Simulation summary

Q: What does DFT (r2SCAN) give for YRh3Si2(110) surface (Imma, no. 74) (top layer a half-occupied layer of Rh, then Si)?
A: The outward shift δz of outer Rh atoms with respect to mid-slab is -0.28 Å.

Q: What does r2SCAN with HSE06 band edges give for a P substitutional on N in Ge3N4 (P31c, no. 159) (6c site at fractional coordinates (0.0, 0.68, 0.04), chemical potentials from the compound's predicted decomposition products) (remark: further charges may be stable)?
A: The formation energy with the Fermi level at midgap is 2.91 eV.

Q: What does hybrid DFT (HSE06) give for scheelite-type HfGeO4(101) surface (top layer O, then Ge, from the bulk band edges)?
A: The ionization potential (IP) is 9.1 eV.

Task: estimate the r2SCAN+U result for the (01-12) surface of LaFe3(BO3)4 (R32) (ending in half a plane of O over FeB, half a plane of O and O).
Answer: E_surf 1.0 J/m²

Q: What does r2SCAN with HSE06 band edges give for a Li substitutional on Ca in Ba2CaWO6 (I4/m, no. 87)?
A: The unpaired electron number in the q = +1 state is 0.00, the unpaired electron number in the q = 0 state is 1 and the unpaired electron number in the q = -1 state is 0.00.

Q: What does DFT (r2SCAN) give for the (11-20) surface of La3CuSiS7 (P63) (ending in half a plane of Cu2Si2S2 over 2 S, from the bulk band edges)?
A: The E_vac − E_CBM is 3.5 eV.

Q: What does hybrid DFT (HSE06) give for the (10-11) surface of Sr3ZnNb2O9 (P-3m1) (ending in half a plane of ZnO2 over SrO, from the bulk band edges)?
A: The E_vac − E_CBM is 2.3 eV.

Q: What does r2SCAN+rVV10 give for a neutral C vacancy in C16H12Ag2N8 (P-1, no. 2) (2i, frac. coords. 0.43 0.39 0.61, μ_C at the C-rich limit)?
A: The change in net magnetisation is 0.0 μ_B.

Task: estimate the hybrid DFT (HSE06) result for the complex formed by a Si vacancy and a P substitutional on Si in 3C-SiC (F-43m, no. 216) (remark: P_Si–v_Si(+1) can rearrange into a lower defect; P_Si–v_Si can rearrange into a lower defect; v_Si can rearrange into a lower defect).
Answer: pairing energy (P_Si^1+ + V_Si^0 -> (P_Si-V_Si)^1+, positive means attraction) 0.09 eV

Task: estimate the hybrid DFT (HSE06) result for the (10-14) surface of CaZrO3 (R-3c) (ending in O over CaZrO, from the bulk band edges).
Answer: ionization potential (IP) 7.1 eV

Q: What does hybrid DFT (HSE06) give for double perovskite Ba2InNbO6(110) surface (top layer 2 O, then Ba2InNbO2, from the bulk band edges)?
A: The E_vac − E_CBM is 1.9 eV.

Task: estimate the hybrid DFT (HSE06) result for ordered Mg0.5Hg0.25Cd0.25Se(001) surface (I-42m, no. 121) (top layer Cd (out of HgCd), then 2 Se, from the bulk band edges).
Answer: ionization potential (IP) 6.2 eV

Task: estimate the DFT (r2SCAN) result for DyPt2Ge2(001) surface (P4/nmm, no. 129) (top layer Pt, then 2 Ge and, on the other side, top layer Dy, then Ge).
Answer: average surface energy of the two slab faces 1.55 J/m² and azimuthally averaged mean surface stress (tensile > 0) 0.5 N/m

Q: What does DFT (r2SCAN) give for ZrTiBi(001) surface (I4/mmm, no. 139) (top layer Zr, then Bi)?
A: The sphere-integrated magnetisation of the outermost titanium atoms is 0.58 μ_B.

Task: estimate the hybrid DFT (HSE06) result for V vacancy in V2O5 (Pnma) (site 4c at 0.37 0.25 0.02) (remark: further charges may be stable).
Answer: (3+/2+) thermodynamic transition level above the valence band edge 0.41 eV, (3+/2+) thermodynamic transition level below the conduction band edge 3.15 eV, (2+/0) thermodynamic transition level above the valence band edge 1.59 eV, (2+/0) thermodynamic transition level below the conduction band edge 1.97 eV, (0/1−) thermodynamic transition level above the valence band edge 1.93 eV and (0/1−) thermodynamic transition level below the conduction band edge 1.63 eV

Q: What does hybrid DFT (HSE06) give for the (01-12) surface of Ba2LaFe3O9 (P-3m1) (ending in half a plane of O over BaFeO and 2 O, from the bulk band edges)?
A: The E_vac − E_CBM is 5.2 eV.